Simulation summary

cubic TiMo3 (Fm-3m) was studied in r2SCAN+D3(BJ)-ATM, where its D(E) averaged from about 0.2 eV below to about 0.2 eV above EF equals 0.772 states/eV per atom, its average electron speed at the Fermi level equals 5.757 10⁵ m/s, its orientationally averaged unscreened plasma frequency equals 7.483 eV, its orientationally averaged ρλ figure of merit equals 6.456 10⁻¹⁶ Ω m² and its energy relative to the Immm phase equals 30.50 meV atom⁻¹.

monoclinic Ca2Ge4AsP3 (Pm) was studied in rVV10, where its D(E) averaged from about 0.2 eV below to about 0.2 eV above EF equals 0.059 states/eV per atom.

CsVP2 (Fd-3m) was studied in HSE, where its D(E) averaged from about 0.2 eV below to about 0.2 eV above EF equals 0.349 states/eV per atom, its Hill-averaged shear modulus GH equals 5.34 GPa, its modulus of elasticity (Hill average) equals 15.47 GPa, its c11 equals 53.83 GPa, its c12 equals 48.62 GPa and its c44 equals 8.59 GPa.

cubic Mo3In (Pm-3n) was studied in GGA-PBEsol, where its D(E) averaged from about 0.2 eV below to about 0.2 eV above EF equals 0.526 states/eV per atom, its Hill-averaged shear modulus GH equals 101.4 GPa, its modulus of elasticity (Hill average) equals 265.0 GPa, its c11 equals 413.6 GPa, its c12 equals 135.4 GPa and its c44 equals 81.96 GPa.

Within r2SCAN+D4, hexagonal AlCu (P6/mmm) ([1-100] axis strained uniaxially by +2.4%) is found to have a D(E) averaged from about 0.2 eV below to about 0.2 eV above EF of 0.281 states/eV per atom and a uniaxial stress σ (positive in tension) of 3.353 GPa.

Within HSE, tetragonal Sr2Ni3P4 (P-4m2) (same cell size and shape as Ca2Ni3P4) is found to have a D(E) averaged from about 0.2 eV below to about 0.2 eV above EF of 0.339 states/eV per atom.

tetragonal EuPdGe3 (I4mm) was studied in PBEsol+U+SOC (remark: doubtful), where its D(E) averaged from about 0.2 eV below to about 0.2 eV above EF equals 0.346 states/eV per atom.

Within HSE, tetragonal BaCu2B2 (I4/mmm) is found to have a D(E) averaged from about 0.2 eV below to about 0.2 eV above EF of 0.265 states/eV per atom.